Computed values

compound & space group & case & theory & remark & result \\
\hline
BH3 adsorbed on Ir(211) precovered with 3.7 B per nm² & - & 1.09 nm² cell & RPBE//rev-vdW-DF2 & the same calculation in rev-vdW-DF2 missed its lab check on clean surfaces; a bond is so stretched that an adsorbate may be little more than its pieces; an adsorbed state may be short-lived & adsorption energy E$_{ads}$ (negative = bound) -2.53 eV \\
gas-phase reaction MgCp(NMe2) → MgCp + NMe2 & - & - & a collision-limit estimate on ωB97M-V//PBE0-D3(BJ) & not checked against measurements & upper limit of log10 k∞ (k∞ in s⁻¹) at 200 °C -13.7; upper limit of log10 k∞ (k∞ in s⁻¹) at 300 °C -8.1; upper limit of log10 k∞ (k∞ in s⁻¹) at 400 °C -4.2 \\
fluorinated rutile GeO2(110), with 5.6 terminal F and 5.6 bridging F per nm², after adsorbing 3.7 HF per nm² & - & 1.07 nm² cell & r2SCAN+rVV10 & a rebuilt layer, which a real surface needn't reach; sensitive to the slab's thickness & average Bader charge on added H atoms coordinated to 1 O 0.66 e; mean H-O bond distance for added H coordinated to 1 O 0.988 Å \\
aqueous Si-O bond scission in Si(NH$_2$)$_3$-OSiH$_3$, a silicon oxynitride cluster, by HF in the presence of H$_3$PO$_4$ & - & associative reaction path, 1 M etchant as a preformed complex, 3 added explicit waters & LC-ωPBE-D3(BJ)/SMD//B3LYP-D4 & this method missed its lab check; the change with temperature is unreliable; probably overstates the barrier, as another protonated group would leave first; a deeper minimum may come first, from which it would be higher & log10 of the Eyring rate constant per bond (s⁻¹) at 80 °C and 1 M preassociated etchant -2.3; log10 of the Eyring rate constant per bond (s⁻¹) at 160 °C and 1 M preassociated etchant 0.5 \\
amorphous Si$_2$N$_2$O with NH$_2$, OH and NH surface densities of 1.7, 3.4 and 3.4 nm⁻², respectively & - & etch step (*N)(*O)2SiF + HF(g) → (*O)2SiF2 + *NH (HF breaking the Si-N back bond), reacting Si (pre-reaction bonds Si–F 1.59, Si–O 1.62/1.62, Si–N 1.70 Å), 1.70 Å bond broken, 1.18 nm² slab cell & transition-state theory on r2SCAN+rVV10 & this method missed its lab check on barriers; its edge-sharing tetrahedra may be unusually reactive; one patch of a glass that a learned potential made; one site of one small amorphous model; the surface is metastable, as it has a lower form & log10 of the elementary-step rate per free surface site in s⁻¹ from the gas at p = 1 Torr and T = 250 °C -3.2; log10 of the elementary-step rate per free surface site in s⁻¹ from the gas at p = 1 Torr and T = 600 °C -0.8; log10 k (k in s⁻¹, reaction from the adsorbed state, 25 °C) -10.9; log10 k (k in s⁻¹, reaction from the adsorbed state, 250 °C) -0.7; log10 k (k in s⁻¹, reaction from the adsorbed state, 600 °C) 4.8 \\
gaseous MoO2(NH2)(iPr-amd) & - & name: amido(N,N'-diisopropylacetamidinato)dioxomolybdenum & ωB97M-V//ωB97X-D3(BJ) & not checked against measurements & ionization energy without geometry relaxation 7.97 eV; adiabatic ionization energy (AIE) 7.67 eV; electron affinity at the fixed neutral geometry 0.06 eV; AEA 1.10 eV; negative-ion vertical detachment energy 2.08 eV \\
BN & F-43m & substitutional nickel on the boron site, charge +1, spin 1, about Cs symmetry, nucleus: Ni with 4 N at 1.77 Å, part of the defect and with the most spin & DFT-HSE06 & transition-metal guests' couplings missed their lab check; much of the isotropic part may be the PAW potential's error; the orbital term is left out, and may be large & smallest-magnitude principal value of the ⁶¹Ni hyperfine tensor 13.4 MHz; ⁶¹Ni principal hyperfine coupling constant of intermediate magnitude 28.3 MHz; largest-magnitude eigenvalue of the nickel-61 hyperfine coupling tensor 105 MHz; ⁶¹Ni core-polarisation contact hyperfine term 54.8 MHz \\
a single Ta adatom on Cu(111) under 3% of biaxial compression & - & - & RPBE & the same calculation in r2SCAN+rVV10 missed its lab check on metal adatoms & E$_b$ of the adatom relative to the free atom (negative = bound) -3.261 eV \\
rhombohedral LaAlO3 & R-3c & vacancy of La next to interstitial H, charge -2, C2 symmetry, atom: the defect's H, with 1 O as neighbours & DFT-r2SCAN & - & ω$_E$ (stiffest axis, all other atoms clamped) 3568 1/cm; second-highest vibrational wavenumber from the single-atom partial Hessian (all other atoms frozen) 929 1/cm; single-atom vibrational frequency in the softest direction with all other atoms frozen 660 1/cm \\
diamond(111), with one H on each top C atom, after replacing 4.6 H per nm² by F & - & removal of one surface atom as CF4(g), 0.88 nm² cell & rev-vdW-DF2//r2SCAN+rVV10 & not checked against measurements; an upper bound; its electronic state is in doubt & energy cost of removal at the easiest site found, with any ligands abstracted from the surface 10.44 eV \\
4H-SiC(11-20), clean before adsorbing 1.9 Br nm⁻² & - & reaction HBr(g) → Br(surface) + 1/2 H2(g), cell area 1.07 nm² & HSE06//r2SCAN+rVV10 & r2SCAN+rVV10 missed its lab check on metals & ΔE$_r$ averaged over coverage from 0 to this value -1.15 eV \\
antipolar orthorhombic (Pbca) Hf0.5Zr0.5O2 with Ca on 6.25% of the cation sites and compensating vacancies on 3.12% of the O sites & - & clamped to the polar phase's (111) plane at -2% biaxial strain, in its own lowest orientation, one quasi-random Hf15Zr15Ca2O62 cell & HSE06 on r2SCAN+rVV10 geometries & not checked against measurements & highest occupied state relative to that of the polar Pca2_1 film (anion alignment) -0.10 eV; lowest unoccupied level relative to that of the polar Pca21 film, aligned at the anions 0.27 eV \\
Pt on Ni's site in amorphous Ni60Nb40 & - & mean over sites & RPBE on r2SCAN geometries & the same calculation in r2SCAN missed its lab check; a learned potential made the glass; only 2 sites gave a value; sites were chosen for an easy hop of the host's atom & E$_a$(vacancy hop) − E$_a$(Ni self-hop), from barrier difference minus vacancy binding -0.15 eV \\
heavily doped β-Ga$_2$O$_3$ (C2/m) in which Bi occupies 1.67% of the Ga positions (N_Bi = 6.3×10²⁰ cm⁻³) & - & neutral dopant in a periodic supercell, site coordinated by 6 O, undoped r2SCAN lattice parameters, without SOC & LAK on r2SCAN geometries & not checked against measurements & theoretical first moment of the Bi s gap-state energy referenced to the VBM 1.27 eV; theoretical low-energy edge of the Bi s gap level, E − E$_V$ 1.21 eV; theoretical E$_{top}$ − E$_{VBM}$ of the Bi s in-gap band 1.28 eV; occupation of the in-gap Bi s state 100 %; Bi share of the in-gap Bi s level 28 % \\
GaAs(110), with one OH on each top Ga and one H on each top As & - & etch step *Ga + *OH + HF(g) + NH3(g) → *Ga-F + H2O(g) + NH3(g) (HF turning OH into H2O, with NH3 as the proton's relay), 1.35 nm² cell & r2SCAN+rVV10 & not checked against measurements; a lower path may exist; the surface is metastable, as it has a lower form & E(TS) − E(adsorbed state) 0.17 eV; saddle-point energy relative to the separated reactants -1.22 eV; reverse barrier from the adsorbed products 0.48 eV; overall barrier including desorption (largest rise from any state to a later one) 1.30 eV \\
bare monoclinic WO3(001) & - & etch step CF4(g) → CF3 (on 1 O) + F (on 1 W) (CF4 breaking its C-F bond), 1.08 nm² cell & r2SCAN+rVV10 & not checked against measurements & initial-state adsorption energy E$_{ads}$ (negative values indicate binding) -0.41 eV; reaction energy referenced to the separated reactants -0.64 eV \\
the Σ3 (111)[1-10] symmetric tilt grain boundary in L12 Al3Sc & - & pulled along its normal at 0 K with the lateral lattice held, 40-site bicrystal 5.8 Å across at its narrowest with boundaries 12 Å apart, 450 eV cutoff & DFT-PBEsol & not checked against measurements; usually a few % past an instability & highest normal stress reached in ideal tensile deformation 14.9 GPa \\
w-AlN & - & complex of substitutional lithium on the aluminum site and substitutional titanium on the aluminum site, charge 0, spin 1/2, about Cs symmetry, nucleus: Ti with 4 N at 1.84 to 1.93 Å, part of the defect, 4.97 Å from the atom with the most spin & r2SCAN on HSE06 geometries & - & integrated spin magnetization in the atom's Voronoi volume 0.002 electrons \\
(111) surface of BaF$_2$ & - & reaction Ba* + 2 F* + 2 Si(CH3)3(OCH3)(g) → Ba vacancy + Ba(OCH3)2(g) + 2 SiF(CH3)3(g) at a top Ba atom (originally bonded to 7 F), cell area 1.48 nm² & HSE06-D3(BJ)//r2SCAN+rVV10 & r2SCAN+rVV10 missed its lab check on which materials etch & overall energy of reaction per atom etched 6.30 eV \\
gas-phase dissociative ionization e⁻ + SeCl(NHtBu) → Se(NHtBu) + Cl⁺ + 2 e⁻ & - & - & ωB97M-V//ωB97X-D3(BJ) & not checked against measurements & thermochemical threshold at 0 K 15.53 eV \\
heavily O-doped 4H-SiC (P6_3mc) with 6.25% substitution on the C sublattice (3.0×10²¹ cm⁻³) & - & neutral dopants in a periodic supercell, hexagonal site with 4 Si neighbours, lattice fixed at the undoped host's r2SCAN values, site symmetry m, without spin-orbit coupling & DFT-r2SCAN & not checked against measurements; the structure may be peculiar to so small a cell; another form is close in energy, and other methods may prefer it & change in VBM energy due to doping, with the host atom cores as reference -0.185 eV; band-unfolding weight of the VBM state 82 %; projection of the VBM state onto O 1.0 % \\
amorphous In-Zn-O with In:Zn = 2:1 & - & H atom (neighbours In at 1.83 Å (which has 4 O), In at 1.91 Å (5 O); nearest O at 2.88 and 2.95 Å) at an O vacancy holding one H (charge -1; as H on metal; the missing O was bonded to 3 In; nearest metals In at 1.8 Å, In at 2.0 Å, In at 3.0 Å, In at 3.5 Å and Zn at 3.5 Å) & HSE06 on r2SCAN geometries & such values missed their lab check, which had only other elements; a learned potential made the glass; it may ionize in a larger cell; metals trap two of the electrons, and in HSE06 such forms are almost never as stable as charge +1; includes a lasting rearrangement of the glass & quadrupolar coupling C_Q(²H) 0.080 MHz; asymmetry parameter of the nuclear quadrupole interaction 0.05 \\
P21/c monoclinic phase of ZrO$_2$ with Y dopants on 6.25% of cation sites and W co-dopants on 3.12% & - & no applied stress, one SQS realization with cell contents Zr$_{29}$Y$_2$WO$_{64}$ & DFT (LDA) & not checked against measurements & orientationally averaged ε$_∞$ 5.33 \\
Si–Si bond breaking in SiF$_3$–SiH$_2$CH$_3$ by OH⁻ in aqueous medium, a molecular model of carbon-doped silicon & - & 1 M etchant, 3 more waters treated explicitly, associative channel & r2SCAN-D4/SMD//B3LYP-D4 & this method missed its lab check & largest free energy barrier at 25 °C measured from the reactants or any preceding minimum 90.0 kJ/mol; log10 of the pseudo-first-order Eyring rate constant per bond in s⁻¹ at 25 °C and 1 mol/L etchant -3.0 \\
B on an interstitial site at the (011) twin boundary in C54-structured TiSi$_2$ & - & solute coverage of one atom per 1.13 nm², a < b < c setting & DFT-r2SCAN & not checked against measurements; the fracture surfaces are metastable; may depend strongly on the coverage & Rice-Wang change in cleavage work per impurity atom (negative when embrittling), impurity at its minimum-energy site on either cleaved surface -1.09 eV; solute-induced change in work of separation, with the solute at its most stable site on either fracture surface -0.15 J/m2; segregation energy at the free surface for the solute in its preferred site on either fracture surface, zero at an interstitial site in bulk TiSi$_2$ (negative = segregates) -1.18 eV \\
diffusion of the interstitial C along the coincidence interface of tetragonal MoSi2(110) with N-terminated WC-type TaN(0001) & - & matched at 4:9 surface cells, rotated by 0.1°, TaN strained by 2.8% and 2.5% & DFT-PBEsol & the same calculation in r2SCAN missed its lab check; an idealized interface; metastable, as the host can rebuild around the defect; some host atoms leave their sites in the lowest form & segregation energy relative to the same defect in bulk MoSi$_2$ (negative = favourable) -3.19 eV \\
clean In$_{0.5}$Ga$_{0.5}$As(110) surface & - & etch step *GaCl + HCl(g) → *GaCl-Cl + H (on 1 As), where Cl is shared with In (HCl splitting its H-Cl bond; once the site has reacted with 1 HCl), in-plane cell area of 1.46 nm² & r2SCAN+rVV10 & the alloy is an ordered stand-in & Δμ$_z$ per cell (surface with adsorbed products − initial surface, z pointing out of the surface) -0.06 e Å \\
Hf–N bond cleavage in HfF$_3$-NHHf(OH)$_3$ (a cluster model of an oxidized hafnium nitride surface) by H$_3$PO$_4$ in aqueous solution & - & explicit solvation by 3 further H2O, 1 mol dm⁻³ etchant, mechanism in which the metal first coordinates the new ligand & ωB97M-V/C-PCM//B3LYP-D4 & this method missed its lab check; includes the metal's uptake of water; the metal may hold too few waters; forms with a further bridge, which can be much lower, were left out & G$_{rel}$ of the reactant complex (RC) at 25 °C, with the infinitely separated reactants set to zero -211.8 kJ/mol; G$_{rel}$ of the 1st TS (forming Hf–O bond, 25 °C, zero at separated reactants) -200.7 kJ/mol; relative Gibbs energy ΔG of the intermediate (bond uncleaved, incoming non-water group bound to the metal, 25 °C, separated reactants as zero) -268.3 kJ/mol; G$_{rel}$(TS2) at 25 °C (Hf–N bond rupture, isolated reactants = 0) -214.3 kJ/mol; G(product complex) − G(separated reactants) at 25 °C -316.6 kJ/mol \\
ordered Ga$_{0.125}$Al$_{0.875}$N & Cm & substitutional barium on the aluminum site, ordered-alloy cell, site 2a, N coordination number 4, mean interatomic distance to these N atoms 1.90 Å & DFT-r2SCAN & - & number of unpaired electrons (q = 0) 1; number of unpaired electrons (q = -1) 0.0 \\
elementary step HCHO(ad) → HCO(ad) + H(ad) on acac-modified Mo(110) (ligand density 2.3 nm⁻²) & - & 1.75 nm² cell, acac: acetylacetonate & harmonic transition-state theory on r2SCAN+rVV10//rev-vdW-DF2 & the same calculation in rev-vdW-DF2 missed its lab check on clean surfaces' barriers; the layer rearranges into a higher form than its reference, and a lower one may exist; the layer has a lower arrangement that the search missed & log10 of the reverse rate constant in s⁻¹ at 300 °C, per site at unit coverages 5.6 \\
amorphous In-Ga oxide (In:Ga = 1:5) & - & Ga atom (bonded to 4 O; 3.74 Å from the defect) at an O vacancy holding two H (charge +2; as one H on metal and a hydroxyl; the missing O was bonded to 3 Ga; nearest metals Ga at 1.9 Å, Ga at 1.9 Å, Ga at 3.1 Å, Ga at 3.8 Å and Ga at 3.9 Å) & HSE06 on r2SCAN geometries & such values missed their lab check; a learned potential made the glass & ⁷¹Ga C_Q 33.1 MHz \\
gas-phase protolysis Ni(Me-amd)2 + HCOOH → Ni(Me-amd)(HCOO) + HMe-amd & - & HMe-amd: N,N'-dimethylacetamidine, Me-amd: N,N'-dimethylacetamidinate & ωB97M-V//ωB97X-D3(BJ) & this method missed its lab check on transition metals' reaction enthalpies; spin-contaminated & enthalpy of reaction at 298 K -16.1 kJ/mol; Gibbs free energy of the products relative to the reactants at 100 °C and 1 bar -24.8 kJ/mol; Gibbs free energy of the products relative to the reactants at 200 °C and 1 bar -28.3 kJ/mol; Gibbs free energy of the products relative to the reactants at 300 °C and 1 bar -32.1 kJ/mol; Gibbs free energy of the products relative to the reactants at 400 °C and 1 bar -36.1 kJ/mol \\